Computed values

Formula  Symmetry  System  Theory  Result
Ni2Zr2Hf(310) slab  P4/mbm, tetragonal  without spin polarization  DFT-r2SCAN  work function 3.87 eV
NbAg3Se4  P-43m, cubic  -  DFT-r2SCAN  density 5.09 g/cm³; energy above competing phases -41 meV/atom; cohesive energy 3.64 eV/atom
W3VZn2Cu2O16  P2, monoclinic  -  DFT-r2SCAN  net magnetic moment 0.12 μB per atom
Sc9K2CsTe12  P-3m1, trigonal  -  r2SCAN+rVV10  shear modulus 27 GPa; Young's modulus 67 GPa
Cu2SiO3  P63/mmc, hexagonal  -  DFT-HSE06  formation energy -1.65 eV per atom
Al5O10As  P2/m, monoclinic  -  DFT-r2SCAN  volume 11.2 Å³ per atom
IrSr3O6  R-3, rhombohedral  -  r2SCAN+rVV10  theoretical band gap 0.91 eV
Al6MgSiP8  Pm, monoclinic  -  DFT-HSE06  theoretical band gap 2.55 eV